Calculated properties

DFT-PBEsol run on a single Ag adatom on Ti(0001) under 1.5% of biaxial compression (remark: the program warned about an electronic state) finished: nearest-neighbour distance to Ti at the saddle point for the most facile hop = 2.67 Å, height h at the TS of the most favorable hop, above the top atom of the clean surface = 2.05 Å, unsigned Hirshfeld spin moment of the adatom in the transition state for the easiest hop = 0.02 μB